First-principles data

reaction BiOCl⁺(g) → BiO(g) + Cl⁺(g) by ωB97M-V//ωB97X-D3(BJ) (remark: not checked against measurements) -> dissociation energy at 0 K 6.35 eV
gas-phase dissociation ScCp3⁻ → ScCp2⁻ + Cp by ωB97M-V//ωB97X-D3(BJ) (remark: not checked against measurements; a ground state's spin is unsure) -> dissociation energy at 0 K 3.80 eV
formation of the NCO⁻ fragment ion from gas-phase Ga(NCO)3⁻ by neutral loss of Ga(NCO)2 by ωB97M-V//ωB97X-D3(BJ) (remark: not checked against measurements) -> dissociation energy at 0 K 2.82 eV
gas-phase NO elimination from Co(CO)2(NO)(PH3)⁻ yielding Co(CO)2(PH3)⁻ by ωB97M-V//ωB97X-D3(BJ) (remark: not checked against measurements; the double hybrid and the other functionals disagree; spin-contaminated) -> dissociation energy at 0 K 1.68 eV
gas-phase dissociation OsMe⁻ → Os + CH3⁻ by ωB97M-V//ωB97X-D3(BJ) (remark: not checked against measurements; a ground state's spin is unsure) -> dissociation energy at 0 K 3.31 eV
the gas-phase dissociation FeCpCl(CO)2⁻ → FeCp(CO)2 + Cl⁻ by ωB97M-V//ωB97X-D3(BJ) (remark: not checked against measurements) -> dissociation energy at 0 K 0.83 eV
the gas-phase dissociation TiClBr2⁺ → TiClBr⁺ + Br by ωB97M-V//ωB97X-D3(BJ) (remark: not checked against measurements; unsure, as CCSD(T) disagrees) -> dissociation energy at 0 K 2.69 eV
InCl2⁺ + H dissociation pathway of isolated InHCl2⁺ by ωB97M-V//ωB97X-D3(BJ) (remark: not checked against measurements) -> dissociation energy at 0 K 0.45 eV
gas-phase reaction Ta(O)H2⁻ → TaH2 + O⁻ by ωB97M-V//ωB97X-D3(BJ) (remark: not checked against measurements; a ground state's spin is unsure; spin-contaminated) -> dissociation energy at 0 K 8.23 eV
the gas-phase dissociation CCl2Br2⁺ (rearranged) → CClBr2 + Cl⁺ by ωB97M-V//ωB97X-D3(BJ) (remark: not checked against measurements; the ion is at best metastable) -> dissociation energy at 0 K 5.75 eV
dissociation of Mo(C4H6)(CO)⁺ into Mo(C4H6) and CO⁺ in the gas phase, ligand: butadiene by ωB97M-V//ωB97X-D3(BJ) (remark: not checked against measurements; a ground state's spin is unsure) -> dissociation energy at 0 K 9.62 eV
gas-phase dissociation AsPhCl2⁺ → AsCl2⁺ + Ph by ωB97M-V//ωB97X-D3(BJ) (remark: not checked against measurements) -> dissociation energy at 0 K 2.64 eV
the gas-phase dissociation ScCl3(OMe2)⁻ → ScCl3⁻ + Me2O by ωB97M-V//ωB97X-D3(BJ) (remark: not checked against measurements) -> dissociation energy at 0 K 0.26 eV
the gas-phase dissociation Hf(OH)⁺ → Hf + OH⁺ by ωB97M-V//ωB97X-D3(BJ) (remark: not checked against measurements; spin-contaminated; an atom's spin-orbit lowering may be too small) -> dissociation energy at 0 K 12.19 eV
gas-phase dissociation SiCl3(OiPr)⁻ → SiCl2(OiPr) + Cl⁻ by ωB97M-V//ωB97X-D3(BJ) (remark: not checked against measurements) -> dissociation energy at 0 K 1.64 eV
gas-phase dissociation GeH(OMe)⁺ → GeH⁺ + OCH3 by ωB97M-V//ωB97X-D3(BJ) (remark: not checked against measurements) -> dissociation energy at 0 K 2.63 eV
AlH(NCO)⁺ + H dissociation pathway of isolated AlH2(NCO)⁺ by ωB97M-V//ωB97X-D3(BJ) (remark: not checked against measurements) -> dissociation energy at 0 K 0.28 eV
gas-phase dissociation GeMe⁻ → Ge⁻ + CH3 by ωB97M-V//ωB97X-D3(BJ) (remark: not checked against measurements) -> dissociation energy at 0 K 2.16 eV
the gas-phase dissociation FeCpCl(CO)⁻ → FeCl(CO)⁻ + Cp by ωB97M-V//ωB97X-D3(BJ) (remark: not checked against measurements; a ground state's spin is unsure; spin-contaminated) -> dissociation energy at 0 K 2.84 eV
gas-phase dissociation RuMe4⁻ → RuMe3 + CH3⁻ by ωB97M-V//ωB97X-D3(BJ) (remark: not checked against measurements) -> dissociation energy at 0 K 2.93 eV
the gas-phase dissociation HfCl4(OMe2)⁻ → HfCl4⁻ + Me2O by ωB97M-V//ωB97X-D3(BJ) (remark: not checked against measurements) -> dissociation energy at 0 K 0.36 eV
the gas-phase dissociation MoCp(CO)(NO)⁺ → MoCp(CO) + NO⁺ by ωB97M-V//ωB97X-D3(BJ) (remark: not checked against measurements; far from the other functionals; the double hybrid and the other functionals disagree; a ground state's spin is unsure) -> dissociation energy at 0 K 5.42 eV
the gas-phase dissociation CHFClBr⁺ → CHClBr⁺ + F by ωB97M-V//ωB97X-D3(BJ) (remark: not checked against measurements) -> dissociation energy at 0 K 2.08 eV
the gas-phase dissociation Rh(Me-amd)(CO)⁺ → Rh(CO) + Me-amd⁺ (rearranged), Me-amd: N,N'-dimethylacetamidinato by ωB97M-V//ωB97X-D3(BJ) (remark: not checked against measurements) -> dissociation energy at 0 K 4.37 eV
SbO⁺ + F dissociation pathway of isolated SbOF⁺ by ωB97M-V//ωB97X-D3(BJ) (remark: not checked against measurements) -> dissociation energy at 0 K 2.52 eV
the gas-phase dissociation Si(O)H⁻ → SiH + O⁻ by ωB97M-V//ωB97X-D3(BJ) (remark: not checked against measurements) -> dissociation energy at 0 K 6.53 eV
the gas-phase dissociation P(OMe)2⁻ → P(OMe) + OCH3⁻ by ωB97M-V//ωB97X-D3(BJ) (remark: not checked against measurements) -> dissociation energy at 0 K 2.75 eV
gas-phase dissociation iPr-amd⁻ → CH3CNCH(CH3)2⁻ + NiPr, parent molecule: the neutral radical of the N,N'-diisopropylacetamidinato ligand by ωB97M-V//ωB97X-D3(BJ) (remark: not checked against measurements) -> dissociation energy at 0 K 4.70 eV
bond cleavage in gaseous ZrI2⁻ yielding ZrI⁻ and a neutral I atom by ωB97M-V//ωB97X-D3(BJ) (remark: not checked against measurements; a ground state's spin is unsure) -> dissociation energy at 0 K 4.29 eV
gas-phase reaction BF2Cl⁻ → BFCl + F⁻ by ωB97M-V//ωB97X-D3(BJ) (remark: not checked against measurements; the ion is at best metastable) -> dissociation energy at 0 K 3.70 eV
gas-phase dissociation AlF3(OMe2)⁺ (in loosely held pieces) → AlF2(OMe2)⁺ + F by ωB97M-V//ωB97X-D3(BJ) (remark: not checked against measurements) -> dissociation energy at 0 K 2.14 eV
the gas-phase dissociation nBu⁻ → C2H5⁻ + C2H4, parent molecule: butyl radical by ωB97M-V//ωB97X-D3(BJ) (remark: not checked against measurements; the ion is at best metastable) -> dissociation energy at 0 K 1.15 eV